DFT results

HSE run on rubidium lithium yttrium chloride (Rb2LiYCl6) in Fm-3m finished: computed direct gap Eg^dir = 6.35 eV, computed Eg (with SOC) = 6.31 eV
r²SCAN run on LiBaPt2Sn2 in P-3m1 finished: N_5d(EF) of Ba in states/(eV·Ba atom) = 0.54, N_5d(EF) of Pt in states/(eV·Pt atom) = 0.32, N_5s(EF) of Sn in states/(eV·Sn atom) = 0.042, N_5p(EF) of Sn in states/(eV·Sn atom) = 0.75